* LaMo2O7F (space group P2/c): r²SCAN VB1–VB2 splitting 0.00 eV
* Er2OS2 (space group P21/c): r²SCAN VB1–VB2 splitting 0.10 eV
* C5H8O5 (space group C2): r2SCAN+rVV10 VB1–VB2 splitting 0.28 eV
* Zn2PAt (space group I-42d): r2SCAN+rVV10 VB1–VB2 splitting 0.00 eV